Simulation summary

r²SCAN gives VCrSi₄ in P2 a work of adhesion Wad on Al(001) (r2SCAN) of 2.05 J m-2 and a Wad/W_coh with Al(001) (r2SCAN) of 0.957. r²SCAN+rVV10 predicts that Pm-3m HfIr3(111) on Fm-3m Ar(111) has a minimum interfacial distance of 3.42 Å and an interface dipole potential of 0.523 eV. r²SCAN+rVV10 predicts that cubic GaP(111)B on trigonal CaZn₂P₂(0001) has a work of separation per unit area of 1.23 J m-2, a minimum interfacial distance of 2.24 Å and an interface dipole potential of -0.201 eV. r²SCAN+rVV10 predicts that β-TeO₃(0001) on hexagonal BN(0001) has a work of separation per unit area of 0.370 J m-2, a minimum interfacial distance of 2.58 Å and an interface dipole potential of 2.39 eV. r²SCAN+rVV10 gives fcc Au(111) on ferroelectric orthorhombic HfO₂(210) (remark: this method failed a lab check: work of separation) a work of separation per unit area of 0.929 J m-2. r²SCAN+rVV10 predicts that cubic Ca(111) on rhombohedral Bi₂Te₃(0001) (remark: this method failed a lab check: work of separation) has a work of separation per unit area of 1.08 J m-2. r²SCAN+rVV10 gives Cmcm HfSi2(010) on Pmc21 AlGaN2(010) [wurtzite (10-10)] a minimum interfacial distance of 1.84 Å and an interface dipole potential of 1.66 eV. r²SCAN predicts that the (100) surface of Ni7Ir in Fm-3m has a specific surface energy of 2.55 J m-2. r²SCAN+rVV10 with HSE06 band edges gives an In2Se3-oct/ZrSeS heterobilayer an Ec(In₂Se₃-oct) - Ec(ZrSeS) of -0.529 eV. HSE06+SOC predicts that ZnCdSe (37.5% Zn)/Zn₀.₃₇₅Cd₀.₁₈₇₅Mg₀.₄₃₇₅S₀.₃₇₅Se₀.₆₂₅ on InP(001) has an Ec(Zn₀.₃₇₅Cd₀.₁₈₇₅Mg₀.₄₃₇₅S₀.₃₇₅Se₀.₆₂₅) - Ec(Zn₀.₃₇₅Cd₀.₆₂₅Se) of 0.611 eV, an Ev(Zn₀.₃₇₅Cd₀.₆₂₅Se) - Ev(Zn₀.₃₇₅Cd₀.₁₈₇₅Mg₀.₄₃₇₅S₀.₃₇₅Se₀.₆₂₅) of 0.447 eV, a calculated band gap of Zn₀.₃₇₅Cd₀.₆₂₅Se of 1.62 eV and a calculated band gap of Zn₀.₃₇₅Cd₀.₁₈₇₅Mg₀.₄₃₇₅S₀.₃₇₅Se₀.₆₂₅ of 2.68 eV. r²SCAN+rVV10 with HSE06 band edges predicts that P-3m1 CaMg2N2(0001) on P63mc CuI(10-10) has an Ev(CaMg₂N₂) - Ev(CuI) of 0.329 eV and an Ec(CaMg₂N₂) - Ec(CuI) of 1.04 eV. r²SCAN+rVV10 with HSE06 band edges gives a body-centered tetragonal In(110) contact on cubic SrS(100) (remark: this method failed a lab check: a barrier's change between two metals on one substrate) an n-type Schottky barrier of 1.25 eV and a p-type Schottky barrier of 2.17 eV. HSE06 with r²SCAN's spin-orbit shift predicts that Cu2WS4 on PtSe2 has a calculated band gap of PtSe₂ of 1.74 eV and a calculated band gap of Cu₂WS₄ of 2.48 eV. r²SCAN+rVV10 with HSE06 band edges predicts that a cubic TbHg(110) contact on tetragonal InGaAs₂(100) [zincblende (110)], coincidence cell 2 (remark: this method failed a lab check: a barrier's change between two metals on one substrate; 4f levels left out) has an n-type Schottky barrier of -0.120 eV and a p-type Schottky barrier of 0.679 eV. r²SCAN+rVV10 gives monoclinic Ni₃Sn₄(100) on cubic GaP(110) a minimum interfacial distance of 2.20 Å and an interface dipole potential of -0.767 eV. r²SCAN+rVV10 gives B2 TbMg(110) on cubic PbSe(110) (remark: this method failed a lab check: work of separation) a work of separation per unit area of 1.81 J m-2.